First-principles data

## Al₂YLuO₆ in P4/mmm
DFT (PBEsol) results
mean atomic volume: 9.9 A^3/atom

## CrMoSr₂O₆ in P1̄
PBE+U results
mean atomic volume: 12.5 A^3/atom

## NiFeB₂ in Amm2
SevenNet-0 (machine-learned potential) results
mean atomic volume: 8.0 A^3/atom

## TaSi₃C₄ in P3m1
GFN1-xTB (tight binding) results
mean atomic volume: 11.9 A^3/atom